DFT-r2SCAN gives MnRu in Pm-3m a magnetic moment of 1.57 μB/atom.
r²SCAN+U predicts that monoclinic RbCr2HfO8 in C2/m has a magnetic moment of 0.08 μB/atom.
r²SCAN+rVV10 predicts that orthorhombic iridium(IV) fluoride (IrF4) in Cmce has a magnetic moment of 0.20 μB/atom.
r²SCAN+U gives monoclinic K2Co3O6 in C2 a magnetic moment of 0.00 μB/atom.
DFT-r2SCAN gives cubic FeCoAs in F-43m a magnetic moment of 1.33 μB/atom.
r²SCAN+rVV10 predicts that C13H9CoN5O5 in C2/c has a magnetic moment of 0.09 μB/atom.
DFT-r2SCAN predicts that hexagonal ScTi3Ga3 in P63/m has a magnetic moment of 0.00 μB/atom.
r²SCAN+U predicts that monoclinic Be2FeF6 in C2/c has a magnetic moment of 0.44 μB/atom.
DFT-r2SCAN gives La2AgPdO6 in P-1 a magnetic moment of 0.10 μB/atom.
r²SCAN+rVV10 gives Ce3Pd3Bi4 in I-43d a magnetic moment of 0.08 μB/atom.
DFT-r2SCAN gives K2AgCl2F2 in Cmce a magnetic moment of 0.00 μB/atom.
DFT-r2SCAN gives tetragonal La2Ni3RuAs4 in P-4m2 a magnetic moment of 0.07 μB/atom.
DFT-r2SCAN predicts that cubic BaScO3 in Pm-3m has a magnetic moment of 0.20 μB/atom.
r²SCAN+rVV10 gives tetragonal RbCeSe4 in P4/nbm a magnetic moment of 0.17 μB/atom.
r²SCAN+U gives RbRaUO4 in I4mm a magnetic moment of 0.00 μB/atom.
DFT-r2SCAN predicts that LaCoIn in C2/m has a magnetic moment of 0.00 μB/atom.